Calculated properties

Compound	Symmetry	Case	Method	Remark	Result
GaInNSb	R3m, no. 160	+2.4% biaxial strain in the (10-10) plane, other dimensions held	SevenNet-l3i5 (machine-learned potential)	-	energy relative to the unstrained cell 10.39 meV/atom; mean in-plane stress, positive in tension 2.902 GPa
CuRh2	I4/mcm, no. 140	+1.5% biaxial strain in the (100) plane, other dimensions held	MACE-MPA-0 (machine-learned potential)	-	energy relative to the unstrained cell 7.213 meV/atom; mean in-plane stress, positive in tension 5.337 GPa
Sn4In2CuAu	P-3m1, no. 164	-2.4% biaxial strain in the (10-10) plane, other dimensions held	PET-OMat-S (machine-learned potential)	-	energy relative to the unstrained cell 7.030 meV/atom; mean in-plane stress, positive in tension -1.847 GPa
α-Li3N	-	+1% biaxial strain in the (0001) plane	PET-OMAD-S+D3(BJ) (machine-learned potential)	-	energy relative to the unstrained cell 0.959 meV/atom; mean in-plane stress, positive in tension 1.567 GPa
SiGe	R-3m	+1% biaxial strain in the (0001) plane	Tersoff (force field)	-	energy relative to the unstrained cell 2.618 meV/atom; mean in-plane stress, positive in tension 1.943 GPa
ordered Hf0.5Zr0.5	P-6m2, no. 187	-3% biaxial strain in the (0001) plane	r2SCAN	doubtful	energy relative to the unstrained cell 25.93 meV/atom
Cu5Pt	Cmmm, no. 65	-2% uniaxial strain along [001]	MEAM (force field)	-	energy relative to the unstrained cell 1.089 meV/atom; uniaxial stress, positive in tension -1.358 GPa
Ni4PdCo2	R-3m, no. 166	-1.2% biaxial strain in the (0001) plane	PET-OMat-S (machine-learned potential)	-	energy relative to the unstrained cell 4.383 meV/atom; mean in-plane stress, positive in tension -5.184 GPa
siderite (FeCO3)	R-3c	-1% biaxial strain in the (11-20) plane	SevenNet-0 (machine-learned potential)	-	energy relative to the unstrained cell 0.900 meV/atom; mean in-plane stress, positive in tension -1.449 GPa
BiBaLi	P-62m, no. 189	+1% uniaxial strain along [0001]	PBE+D3	-	energy relative to the unstrained cell 0.482 meV/atom; uniaxial stress, positive in tension 0.454 GPa
Sn2Cu3Co3	Amm2, no. 38	-4.5% biaxial strain in the (001) plane, other dimensions held	SevenNet-l3i5 (machine-learned potential)	-	energy relative to the unstrained cell 57.81 meV/atom; mean in-plane stress, positive in tension -17.00 GPa
NiPtGe	Pm, no. 6	+2% uniaxial strain along [001]	SevenNet-0 (machine-learned potential)	doubtful: it relaxed to a cell whose proportions differ from the given one's by over 8%	energy relative to the unstrained cell 0.710 meV/atom; uniaxial stress, positive in tension 0.809 GPa